Computed values

When CH4N2O (space group P21212) (at 1 GPa) is calculated with DFT (LDA) (remark: doubtful), the mean electron mass is 2.61 m_e. When AlKSe₂ (space group I4̄2d) is calculated with DFT-HSE06, the mean electron mass is 0.27 m_e. We ran DFT-HSE06 on wolframite-type gallium orthotantalate (+2% biaxial strain in the (001) plane) and found that its mean electron mass is 0.85 m_e. When C₄FeO₄ (space group Ibam) is calculated with r2SCAN+rVV10 (remark: doubtful), the mean electron mass is 6.86 m_e. We ran mTASK on Ac₂AlCrO₆ (space group P4/mmm) (remark: not the ground state) and found that its mean electron mass is 0.59 m_e. We ran GLLB-SC on Ag₂S₄SiZn (space group Pc) (at 1.5 GPa) and found that its mean electron mass is 0.23 m_e. We ran DFT-r2SCAN on Cl₆NaSbSr (space group P312) (on the lattice of NaCaSbCl6) (remark: doubtful) and found that its mean electron mass is 2.06 m_e. When S₄SnTe (space group P2/m) (+1.5% shear strain between [100] and [010]) is calculated with N12, the mean electron mass is 0.51 m_e. When dimorphite (tetraarsenic trisulfide) (+1% biaxial strain in the (001) plane, other dimensions held) is calculated with mBEEF, the mean electron mass is 1.30 m_e. We ran rVV10 on C₅H₅ClIAs (space group P2₁/m) (at 1 GPa) (remark: doubtful) and found that its mean electron mass is 1.55 m_e. We ran AM05 on ordered Hg₀.₂Mg₀.₈Se₀.₄Te₀.₆ (space group R3m) (-1.6% uniaxial strain along [11-20]) and found that its mean electron mass is 0.13 m_e. When xenon(IV) fluoride (space group I4/m) is calculated with rVV10, the mean electron mass is 1.93 m_e. We ran DFT-r2SCAN on Ag4Bi3SbO4S4 (space group I4mm) and found that its mean electron mass is 0.27 m_e. We ran r2SCAN+D3(BJ) on C₄H₁₂Ge (space group Pnma) and found that its mean electron mass is 0.54 m_e. We ran LAK on Au₂BiK₄P (space group Amm2) (-2% uniaxial strain along [100]) and found that its mean electron mass is 0.37 m_e. We ran DFT-PBEsol on CdPb₄Te₅ (space group I4/mmm) (-1% biaxial strain in the (001) plane) (remark: doubtful: the gap is so narrow that the bands may be inverted) and found that its mean electron mass is 0.15 m_e.